| formula | symmetry | case | functional | remark | result | observed |
|---|---|---|---|---|---|---|
| NaAs | P21/c | - | TASK | - | excess of the minimum direct energy gap over Eg (DFT, TASK functional) 0.03 eV | - |
| Lu4MgGe4 (lutetium magnesium germanide) | Pnma | (100) slab | r²SCAN | - | WF 3.61 eV | - |
| Li2SnSeS2 | Cmc21 | - | HSE06+D3 | - | V/N 21.9 A^3/atom | - |
| Pd6Au5Ge (palladium gold germanide) | Immm | - | r²SCAN | - | mass per unit volume 14.63 g/cc; energy relative to the most stable decomposition products -1 meV atom⁻¹; energy of cohesion 4.02 eV per atom; electronic DOS g(EF) 0.25 per eV per atom | - |
| IrAl2Si2 (iridium aluminum silicide) | C2/m | - | GGA-PBEsol | - | pressure coefficient dν/dP of the highest optical mode at Γ 5.29 cm⁻¹ per GPa; mode Grüneisen parameter γi for the highest zone-centre optical mode 1.76; pressure slope dν/dP of the highest-wavenumber Raman band 5.29 cm⁻¹ per GPa; smallest zone-centre mode Grüneisen parameter γi (ω > 50 cm⁻¹) 0.05; bulk modulus under hydrostatic pressure 144 GPa; frequency of the highest optical mode at q = 0 neglecting LO–TO splitting 434 1/cm | - |
| Ag2SiS3 | P21/c | - | r2SCAN+rVV10 | - | B0 47 GPa | - |
| Zr5GeSb3 | P63/mcm | - | r²SCAN | - | mass per unit volume 7.78 g/cc; energy relative to the most stable decomposition products -21 meV atom⁻¹; energy of cohesion 5.33 eV per atom; electronic DOS g(EF) 0.49 per eV per atom | - |
| zircon-type ScVO4 | I41/amd | - | TASK | - | excess of the minimum direct energy gap over Eg (DFT, TASK functional) 0.00 eV | - |
| Sr4Fe3O10 (strontium iron oxide) | I4/mmm | - | HSE06, harmonic | - | highest zone-centre mode wavenumber from HSE06 neglecting LO/TO splitting 591 1/cm; largest imaginary phonon frequency (HSE06, given as negative, 0 if none) -916 1/cm; lowest zone-center optical phonon frequency (HSE06, imaginary shown as negative) 78 1/cm; lowest phonon frequency at cell-doubling wavevectors (HSE06, negative if imaginary) -916 1/cm; highest HSE06 phonon frequency 593 1/cm | - |
| YAlSe3 (yttrium aluminum selenide) | Pm | (201) slab | r²SCAN | perhaps lowered by a distortion | surface energy γ 0.39 J m⁻² | - |
| Bi2WO6 | Pca21 | - | r2SCAN, of the electrons alone, at long wavelengths | - | optical birefringence 0.046; optical index n 2.383 | - |
| LiTi4O8 (lithium titanium oxide) | Cm | - | r²SCAN | - | mass per unit volume 3.68 g/cc; energy relative to the most stable decomposition products 29 meV atom⁻¹; energy of cohesion 6.49 eV per atom; electronic DOS g(EF) 0.27 per eV per atom | - |
| Er3RuC4 (erbium ruthenium carbide) | Immm | - | r²SCAN | - | B0 171 GPa | - |
| Mn2Fe3Al4 intermetallic | I4/mmm | - | r²SCAN | - | formation enthalpy -0.22 eV per atom | - |
| Sr2Pb2CuFeO6 | Pnc2 | - | r2SCAN+U | - | modulus of rigidity (G) 35 GPa; Young's modulus (Y) 92 GPa | - |
| Sr5CaO6 | C2/m | - | HSE | - | computed minimum direct band gap 4.95 eV | - |
| Ti4NbC4 (titanium niobium carbide) | C2/m | - | GGA-PBEsol | - | ρ(300 K) 18.8 μΩ-cm | - |
| CaAg2S2 | I41/amd | - | r2SCAN+rVV10 | - | computed energy band gap 2.11 eV | - |
| Ti2Co3Pt3 intermetallic | Pmmm | - | r²SCAN | - | net magnetic moment μ 0.34 Bohr magnetons per atom | - |
| K2Ca4Si8O21 | P-1 | - | Boltzmann equation in r2SCAN | - | off-diagonal fraction κOD/κL at 300 K (BTE, r2SCAN) 45.69 %; ratio of κL in the most conductive direction to that in the least conductive at 300 K (Boltzmann transport, r²SCAN) 1.39; lattice thermal conductivity along the least conductive direction at 300 K (r2SCAN) 1.39 W m⁻¹ K⁻¹; mean ratio of phonon line width to phonon frequency at 300 K (DFT-BTE, r2SCAN) 5.07 %; directionally averaged lattice thermal conductivity κL at 300 K from the r2SCAN phonon BTE 1.62 W m⁻¹ K⁻¹ | - |
| Y6OsO12 (yttrium osmium oxide) | R-3 | - | r2SCAN with the gap of HSE06, with independent particles | - | extinction coefficient k of the film at 193 nm 0.13; refractive index n of the film at 193 nm 2.17 | - |
| ilmenite-type LiAsO3 | R-3 | (0001) slab | r2SCAN+rVV10 | - | ionization potential (IP) 6.71 eV | - |
| Sr2ZrO4 | P42/ncm | (001) surface | r²SCAN | - | surface energy γ 0.87 J m⁻² | - |
| CuGa3As2Te2 | P-4m2 | - | r²SCAN | - | net magnetic moment μ 0.00 Bohr magnetons per atom | - |
| HgGa4As4S | R3m | (11-20) slab | r2SCAN+rVV10 | - | surface energy γ 0.73 J m⁻² | - |
| ilmenite-type ZnTiO3 | - | - | HSE | - | computed minimum direct band gap 4.79 eV | band gap 3.1 eV |
| Cs5K4Au intermetallic | I4/m | - | r²SCAN | - | formation enthalpy -0.02 eV per atom | - |
| Li2O | Fm-3m | - | r2SCAN0 | - | computed energy band gap 7.90 eV | band gap 8.0 eV (single crystal) |
| Mg2Ge3O8 | C2/m | - | Slack's formula on r2SCAN's elastic constants | - | lattice thermal conductivity at 300 K from the Slack model 4.92 W m⁻¹ K⁻¹ | - |
| Tc5Si3 (technetium silicide) | I4/mcm | (211) slab | r²SCAN | - | surface energy γ 2.32 J m⁻² | - |
| Hf3ZnSi3 | C2/m | (100) surface | r²SCAN | - | surface energy γ 1.70 J m⁻² | - |
| CdBeS2 | I-42d | - | AMSET without the carriers' screening of phonons (r2SCAN's bands fitted to HSE06's, with spin-orbit coupling) | - | relative contribution of polar optical phonons to electron scattering in the pure crystal at 900 K 97 %; best-to-worst-axis S²σ ratio at 900 K from AMSET, at the electron concentration that maximizes the best-axis S²σ 1.6; n-type PF_max at 900 K (AMSET, best axis) 4.3 μW/(cm K²); AMSET n-type conductivity at 900 K for n = 10¹⁹ cm⁻³ 33 S/cm; AMSET-calculated mobility at 900 K for an electron concentration of 10¹⁹ cm⁻³ 21 cm2/V·s | - |